[LDA] monoclinic Al3GaIn2Sb2As4 (Cm) (remark: doubtful: it includes the strain energy of another functional's geometry): energy of formation = -0.25 eV per atom